Computed values

bare Ir(111), reaction Et* + H* → C2H6 (ligand's removal by adsorbed hydrogen; following C2H6 → Et* + H*), 1.02 nm² cell | r2SCAN+rVV10 | Bader partial charge of the reacting carbon atom at the transition state -0.12 e | Bader partial charge of the reacting hydrogen atom at the transition state 0.05 e
hydroxylated m-HfO2(-111) with 2.3 terminal and 2.3 bridging OH groups per nm², reaction O-Hf(C5H5)(NMe2)2* + O3 → O-Hf(C5H5)(NMe2)(NMeCH2-OOOH)* (oxidant's insertion; following O-H* + HfCp(NMe2)3 → O-Hf(C5H5)(NMe2)2* + HNMe2; the grafted Hf is bonded to two O of the surface), in-plane supercell area 1.31 nm² | r2SCAN+rVV10 | Bader partial charge of the reacting carbon atom at the transition state 0.21 e | Bader partial charge of the reacting hydrogen atom at the transition state 0.32 e
bare Ru(0001) slab, reaction Ru(dmbd)(CO)3 → C9H9O3Ru* + H* (by C-H scission; Ru(dmbd)(CO)3 = tricarbonyl(2,3-dimethylbutadiene)ruthenium) at a full inhibitor layer of 3-hexyne (bound by hexyne → C6H9* + ½ H2; 3.2 per nm²), in-plane cell area 1.57 nm² | r2SCAN+rVV10 (remark: the inhibitors move aside, over an unknown barrier) | atoms-in-molecules (AIM) charge of the reacting C atom at the transition state -0.09 e | atoms-in-molecules (AIM) charge of the reacting H atom at the transition state -0.17 e
bare Mo(110), reaction Mo(cht)(CO)3 → Mo(cht)(CO)2* + CO* (Mo(cht)(CO)3 = tricarbonyl(cycloheptatriene)molybdenum) at a full inhibitor layer of 3-hexyne (bound by hexyne → C6H9* + ½ H2; 3.3 per nm²), 1.54 nm² cell | r2SCAN+rVV10 (remark: a spectator ligand has slipped on or left its metal; an unconfirmed saddle) | atoms-in-molecules (AIM) charge of the reacting C atom at the transition state -0.09 e
bare W(110) slab, reaction HfCp2Cl2 → C10H9Cl2Hf* + H* (by C-H scission; HfCp2Cl2 = dichlorobis(cyclopentadienyl)hafnium) at a full inhibitor layer of (dimethylamino)trimethylsilane (bound by SiMe3(NMe2) → SiC5H14N* + ½ H2; 2.0 per nm²), in-plane cell area 1.48 nm² | r2SCAN+rVV10 (remark: the inhibitors move aside, over an unknown barrier) | atoms-in-molecules (AIM) charge of the reacting C atom at the transition state -0.50 e | atoms-in-molecules (AIM) charge of the reacting H atom at the transition state -0.09 e
bare Cu(111) slab, reaction [C4H9N]H* + RuO4 → [C4H9N]ORuO2(OH)* at a full inhibitor layer of butylamine (bound by BuNH2 → C4H10N* + ½ H2; 6.1 per nm²), in-plane cell area 1.48 nm² | r2SCAN+rVV10 (remark: an unconfirmed saddle) | atoms-in-molecules (AIM) charge of the reacting C atom at the transition state -0.08 e | atoms-in-molecules (AIM) charge of the reacting H atom at the transition state 0.45 e
bare TiN(100), reaction InMe3 → C3H8In* + H* (by C-H scission, on the surface's metal atoms; InMe3 = trimethylindium), 1.16 nm² cell | r2SCAN+rVV10 | atoms-in-molecules (AIM) charge of the reacting C atom at the transition state -0.70 e | atoms-in-molecules (AIM) charge of the reacting H atom at the transition state -0.25 e
methylated amorphous SiO2 with 2.8 Si-CH3/nm² and 1.4 OH/nm² (model of SiOCH), reaction C-H* + RuO4 → C-(RuO4·H)* at a full inhibitor layer of butyl(dimethylamino)dimethylsilane (bound by SiMe2(nBu)(NMe2) + H* → SiC6H15* + C2H7N; 0.7 per nm²), in-plane cell area 1.45 nm² | r2SCAN+rVV10 (remark: one patch of a glass that a learned potential made; the slab may have a lower form) | atoms-in-molecules (AIM) charge of the reacting C atom at the transition state -0.86 e | atoms-in-molecules (AIM) charge of the reacting H atom at the transition state 0.43 e